Calculated properties

Q: What does transition-state theory on HSE06-D3(BJ)//r2SCAN+rVV10 with a CCSD(T) cluster correction give for the etch step (*Si)2(*SiCl)Si• + BCl3(g) → (*Si)2(*SiCl)SiCl + BCl2(g) (the dangling bond taking Cl from BCl3) on silicon (100)-(2×1) with a single chlorine on each dimer atom (1.18 nm² slab cell) (remark: this method missed its lab check on barriers; semilocal DFT tends to lower or remove radicals' barriers; the products lie above the transition state)?
A: The log10 of the reaction rate per free site (s⁻¹) from the gas at 1 Torr and 25 °C is -13.7, the log10 of the reaction rate per free site (s⁻¹) from the gas at 1 Torr and 250 °C is -6.8, the log10 of the reaction rate per free site (s⁻¹) from the gas at 1 Torr and 600 °C is -2.9, the common logarithm of the elementary-step rate constant in s⁻¹ at 25 °C, referenced to the adsorbed state is -7.9, the common logarithm of the elementary-step rate constant in s⁻¹ at 250 °C, referenced to the adsorbed state is 0.9 and the common logarithm of the elementary-step rate constant in s⁻¹ at 600 °C, referenced to the adsorbed state is 5.7.

Task: estimate the transition-state theory on HSE06-D3(BJ)//r2SCAN+rVV10 result for the etch step (*Ge)(*Si)GeCl2 + HCl(g) → (*Si)GeCl3 + *GeH (HCl breaking the Ge-Ge back bond; once the site has reacted with 1 HCl) on Cl-covered Si$_{0.5}$Ge$_{0.5}$(100) surface (2×1, 1 Cl on each dimer atom) (at the Ge that starts bonded to Cl at 2.17, Cl at 2.18, Si at 2.41 and Ge at 2.45 Å, whose 2.45 Å bond breaks, 1.22 nm² cell) (remark: r2SCAN+rVV10 missed its lab check on barriers; includes the strain of a crowded layer; one random arrangement of the alloy).
Answer: log10 of the reaction rate per free site in s⁻¹ from the gas phase at 1 Torr and 25 °C -26.5, log10 of the reaction rate per free site in s⁻¹ from the gas phase at 1 Torr and 250 °C -14.0, log10 of the reaction rate per free site in s⁻¹ from the gas phase at 1 Torr and 600 °C -7.3, decadic logarithm of the barrier-crossing rate constant in s⁻¹ from the adsorbed state at 25 °C -20.5 and decadic logarithm of the barrier-crossing rate constant in s⁻¹ from the adsorbed state at 250 °C -7.0

Task: estimate the transition-state theory on r2SCAN+rVV10 result for the etch step (*O)2SiF2 + FNO(g) → (*O)SiF3 + *ONO (FNO breaking the Si-O back bond) on α-quartz SiO2(0001) with 9.7 geminal silanols per nm² (1.44 nm² cell) (remark: this method missed its lab check on barriers; a lower path may exist).
Answer: log10 of the reaction rate per free site in s⁻¹ from the gas phase at 1 Torr and 25 °C -8.7, log10 of the reaction rate per free site in s⁻¹ from the gas phase at 1 Torr and 250 °C -4.8, log10 of the reaction rate per free site in s⁻¹ from the gas phase at 1 Torr and 600 °C -2.6, decadic logarithm of the barrier-crossing rate constant in s⁻¹ from the adsorbed state at 25 °C -5.0, decadic logarithm of the barrier-crossing rate constant in s⁻¹ from the adsorbed state at 250 °C 1.8 and decadic logarithm of the barrier-crossing rate constant in s⁻¹ from the adsorbed state at 600 °C 5.4